## chromium selenide Cr2Se3 (space group P-31c, trigonal), Zn atom occupying a Cr lattice site (Zn_Cr) (site 2 of 3), 1 in 16
DFT-r2SCAN results
remark: doubtful: the average over energy may be far from the value at the Fermi level itself, and can even change the other way
spin polarisation near the Fermi level: 77.06 %

## Ce2NiGa10 intermetallic (space group I4/mmm, tetragonal)
DFT-PBEsol results
remark: doubtful
spin polarisation near the Fermi level: 47.43 %

## Heusler CeCu2In, Ag atom occupying a Cu lattice site (Ag_Cu), 1 in 16
DFT-PBEsol results
remark: doubtful
spin polarisation near the Fermi level: 17.19 %
net spin moment of the cell: 1.502 μB
largest spin moment on one atom: 0.185 μB

## praseodymium palladium sulfide PrPd3S4 (space group Pm-3n, cubic), Y atom occupying a Pr lattice site (Y_Pr), 1 in 4
DFT-PBEsol results
spin polarisation near the Fermi level: 58.87 %
net spin moment of the cell: 6.085 μB
largest spin moment on one atom: 1.887 μB

## Co3Si (space group P63/mmc), Be substituting for Si, 1 in 6
OFR2 results
spin polarisation near the Fermi level: -58.54 %
largest spin moment on one atom: 1.379 μB

## plutonium nickel carbide PuNiC2 (space group Amm2, orthorhombic)
TM results
spin polarisation near the Fermi level: 74.04 %
largest spin moment on one atom: 4.971 μB

## Mn7As4 (space group P-6m2)
DFT-r2SCAN results
spin polarisation near the Fermi level: -9.52 %
largest spin moment on one atom: 4.126 μB

## perovskite CaFeO3 (space group Pnma, orthorhombic), neutral vacancy on the O sublattice (V_O) (4-fold site), 40-atom cell
DFT-HSE06 results
spin polarisation near the Fermi level: 99.99 %
net spin moment of the cell: 34 μB
largest spin moment on one atom: 3.876 μB

## strontium copper germanide SrCuGe (space group P-6m2, hexagonal), Fe atom occupying a Cu lattice site (Fe_Cu), 1 in 8
N12 results
spin polarisation near the Fermi level: -3.07 %
net spin moment of the cell: 1.856 μB
largest spin moment on one atom: 1.876 μB

## holmium chromium germanide HoCr6Ge6 (space group P6/mmm, hexagonal), Si atom occupying a Ge lattice site (Si_Ge) (site 2 of 3), 5.56% Si
DFT-r2SCAN results
spin polarisation near the Fermi level: -10.67 %
net spin moment of the cell: 10.69 μB
largest spin moment on one atom: 3.861 μB

## TiW2Mn intermetallic (space group P4/nmm, tetragonal), (100) face, 4.3 Å film
DFT-PBEsol results
spin polarisation near the Fermi level: -11.99 %
largest spin moment on one atom: 0.947 μB

## yttrium cobalt germanide Y2Co3Ge (space group R-3m, rhombohedral), neutral Co on the Y site (Co_Y), 24-atom cell
DFT-HSE06 results
spin polarisation near the Fermi level: 6.81 %
net spin moment of the cell: 16.2 μB
largest spin moment on one atom: 1.883 μB